| formula | space group | case | functional | remark | formation energy [eV per atom] |
|---|---|---|---|---|---|
| Ti5MnPt6 | Immm | - | SevenNet-0 (machine-learned potential) | - | -0.89 |
| Mn1 Se4 Sn1 | No. 10 | atomically thin sheet, 1 layer thick | HSE06 | doubtful: it includes the strain energy of another functional's geometry | -0.42 |
| Os3 Ru1 Si2 Ti2 | No. 224 | - | PET-OMAD-S (machine-learned potential) | - | -0.72 |
| ZrRh | Cmcm | - | PET-OMAD-S (machine-learned potential) | - | -0.81 |
| Nb1 S6 Sn1 W1 | No. 8 | - | r2SCAN+D3(BJ)-ATM | - | -0.76 |
| Ge1 Mg1 O6 Y2 | No. 148 | - | r2SCAN+rVV10 | - | -3.17 |
| F1 O2 S1 Tl1 | No. 11 | - | HSE06 | - | -1.43 |
| Ag3 Br6 Cl1 I2 | No. 12 | - | r²SCAN | - | -0.37 |
| Ag3 Cu1 Nb4 O12 | No. 1 | - | PBEsol | - | -1.90 |
| Hg7 Se2 Te5 | No. 8 | - | vdW-DF3-opt2 | - | -0.08 |
| Pt3Ni5 | P4/mmm | - | HSE06 | doubtful: it includes the strain energy of another functional's geometry | -0.20 |
| Ga1 Mn1 Ni6 | No. 187 | - | LDA | doubtful: it includes the strain energy of another functional's geometry | -0.14 |
| Ba8 Ca1 | No. 139 | - | r2SCAN+SOC | doubtful: it includes the strain energy of another functional's geometry | 0.04 |
| Au1 P4 Sn5 | No. 139 | - | HSE06 | doubtful: it includes the strain energy of another functional's geometry | 0.03 |
| Ag1 Cs1 O1 | No. 139 | - | PBEsol | - | -0.79 |
| La3RhPt2In3 | P-62m | - | r2SCAN+SOC | doubtful: it includes the strain energy of another functional's geometry | -1.01 |
| Ba1 Ca1 Mo2 O8 | No. 82 | - | r²SCAN | - | -2.77 |
| Au1 P1 Sr1 | No. 187 | - | PBEsol | - | -0.95 |
| Cu1 Ge1 Zr1 | No. 62 | - | r2SCAN+SOC | doubtful: it includes the strain energy of another functional's geometry | -0.64 |
| Co1 Ni1 Si2 Ti2 | No. 26 | - | r²SCAN | - | -0.81 |
| F1 H5 K3 Sc1 | No. 1 | - | PET-MAD-S 1.6 (machine-learned potential) | - | -0.89 |
| Ga3 Hf2 W1 | No. 166 | - | HSE06 | - | -0.37 |
| NaTl2BiI6 | R3 | - | HSE06 | - | -0.85 |
| Ca4Ag2InGa | R-3m | - | HSE06 | doubtful: it includes the strain energy of another functional's geometry | -0.35 |
| Ba4AgZn | P4/mmm | - | r2SCAN+SOC | - | -0.16 |
| B2 N1 P1 | No. 31 | - | PET-MAD-S 1.6 (machine-learned potential) | - | -0.38 |
| Mo2 Nb1 Ta1 | No. 35 | - | MACE-MPA-0 (machine-learned potential) | - | -0.07 |
| SrRh2Ga2 | P4/nmm | - | HSE06 | doubtful: it includes the strain energy of another functional's geometry | -0.80 |
| F6 K1 Mn2 Rb1 | No. 121 | - | PBEsol | not the ground state | -2.53 |
| La5 S4 Tl1 | No. 87 | - | PBEsol | - | -1.81 |
| PdNb2Te6 | C2/m | sheet, 1 layer | r2SCAN+D3(BJ)-ATM | - | -0.39 |
| Cd8 La2 Li1 Zn1 | No. 25 | - | MS-B86bl | doubtful: it includes the strain energy of another functional's geometry | -0.26 |